Computed values

As2 La1 Li1 Mg1 (space group Pmmm), P = 5 GPa
functional: AM05
remark: doubtful
density of states N(E) averaged over approximately EF ± 0.2 eV: 0.328 states/eV per atom

C3 Ge1 Si4 (space group P-43m), uniaxially strained by +1% along [111], zero transverse strain
functional: optB86b-vdW
remark: doubtful
density of states N(E) averaged over approximately EF ± 0.2 eV: 0.110 states/eV per atom

Nb1 S4 W1 (space group Cm)
functional: WC
density of states N(E) averaged over approximately EF ± 0.2 eV: 0.462 states/eV per atom

Nb4CN2 (space group I4/mmm), -0.75% biaxial strain in the (001) plane
functional: r2SCAN meta-GGA
density of states N(E) averaged over approximately EF ± 0.2 eV: 0.436 states/eV per atom
total energy per atom referenced to zero strain: 2.941 meV per atom
half-trace of the in-plane stress tensor (compression negative): -5.023 GPa

Nb2 S3 Se1 (space group P3m1), P = 1.5 GPa
functional: DFT-LDA
density of states N(E) averaged over approximately EF ± 0.2 eV: 0.898 states/eV per atom

MgAl2NbO6 (space group R32)
functional: r2SCAN meta-GGA
density of states N(E) averaged over approximately EF ± 0.2 eV: 0.451 states/eV per atom

Pt2PdNiSi4 (space group Pm)
functional: DFT (PBEsol)
density of states N(E) averaged over approximately EF ± 0.2 eV: 0.260 states/eV per atom

C15 NbCo₂ (space group Fd-3m)
functional: DFT (PBE)
density of states N(E) averaged over approximately EF ± 0.2 eV: 1.637 states/eV per atom

VS2, sheet
functional: r2SCAN meta-GGA
remark: doubtful
density of states N(E) averaged over approximately EF ± 0.2 eV: 0.324 states/eV per atom
maximum local spin moment: 0.812 μB

C1 Se2 Ti2 (space group I4/mmm), P = 6 GPa
functional: r2SCAN+D3(BJ)
remark: doubtful
density of states N(E) averaged over approximately EF ± 0.2 eV: 0.280 states/eV per atom

BiPb2NbO6 (space group P4/mmm)
functional: SCAN
density of states N(E) averaged over approximately EF ± 0.2 eV: 0.194 states/eV per atom

FeB-type ZrSi, (010) in-plane biaxial strain of +1.5%, no out-of-plane cell relaxation
functional: DFT (PBE)
density of states N(E) averaged over approximately EF ± 0.2 eV: 0.284 states/eV per atom
total energy per atom referenced to zero strain: 8.061 meV per atom
half-trace of the in-plane stress tensor (compression negative): 4.693 GPa